We ran r²SCAN on UCu$_5$ (F$\bar{4}$3m, No. 216) and found that its abs(m$_{spin}$) on U (SOC) is 1.97 μB.

We ran r²SCAN+U on La$_2$PuO$_6$ (Immm, No. 71) and found that its abs(m$_{spin}$) on Pu (SOC) is 2.10 μB and its total spin magnetization with SOC is 1.92 μB per formula unit.

We ran r²SCAN+U+rVV10 on Tl3WBr8 (Cmc2_1) and found that its abs(m$_{spin}$) on W (SOC) is 1.25 μB and its total spin magnetization with SOC is 0.97 μB per formula unit.

When Na$_2$PaCl$_6$ (P4$_2$/mnm, No. 136) is calculated with r²SCAN+rVV10, the abs(m$_{spin}$) on Pa (SOC) is 0.86 μB and the total spin magnetization with SOC is 0.94 μB per formula unit.

We ran r²SCAN on TiTaCo (Fmmm, No. 69) and found that its abs(m$_{spin}$) on Ti (SOC) is 0.24 μB and its total spin magnetization with SOC is 0.19 μB per formula unit.

When VNi3Ir (Cm) is calculated with r²SCAN, the abs(m$_{spin}$) on Ni (SOC) is 0.48 μB, the abs(m$_{spin}$) on Ir (SOC) is 0.21 μB and the total spin magnetization with SOC is 1.48 μB per formula unit.

When CaLa$_3$Sn$_2$ (Ibam, No. 72) is calculated with r²SCAN, the abs(m$_{spin}$) on Ca (SOC) is 0.19 μB and the total spin magnetization with SOC is 2.96 μB per formula unit.

We ran r²SCAN+U on NiP2TeO8 (P-1) and found that its abs(m$_{spin}$) on Ni (SOC) is 1.68 μB.

When TaCoIr (C2/m, No. 12) is calculated with r²SCAN, the abs(m$_{spin}$) on Co (SOC) is 1.67 μB and the total spin magnetization with SOC is 1.43 μB per formula unit.

We ran r²SCAN on Ce$_5$PaN$_6$ (C2/m, No. 12) and found that its abs(m$_{spin}$) on Ce (SOC) is 0.62 μB.

When Yb$_2$CoIr$_3$ (R$\bar{3}$m, No. 166) is calculated with r²SCAN, the abs(m$_{spin}$) on Yb (SOC) is 0.20 μB, the abs(m$_{spin}$) on Co (SOC) is 1.63 μB, the abs(m$_{spin}$) on Ir (SOC) is 0.14 μB and the total spin magnetization with SOC is 2.19 μB per formula unit.

When LiCrAmF$_6$ (P2$_1$/c, No. 14) is calculated with r²SCAN+U, the abs(m$_{spin}$) on Cr (SOC) is 2.78 μB, the abs(m$_{spin}$) on Am (SOC) is 5.70 μB and the total spin magnetization with SOC is 9.86 μB per formula unit.

When YBiRu$_2$O$_7$ (Imma, No. 74) is calculated with r²SCAN, the abs(m$_{spin}$) on Ru (SOC) is 1.07 μB.

We ran r²SCAN+U on LaCrTaO$_6$ (P$\bar{3}$1c, No. 163) and found that its abs(m$_{spin}$) on Cr (SOC) is 1.70 μB and its total spin magnetization with SOC is 2.00 μB per formula unit.

We ran r²SCAN+rVV10 on CsEuBi (P4/nmm, No. 129) and found that its abs(m$_{spin}$) on Eu (SOC) is 6.91 μB and its total spin magnetization with SOC is 6.99 μB per formula unit.

When MnSb$_3$(PO$_4$)$_4$ (Pm, No. 6) is calculated with r²SCAN+U, the abs(m$_{spin}$) on Mn (SOC) is 3.62 μB and the total spin magnetization with SOC is 4.16 μB per formula unit.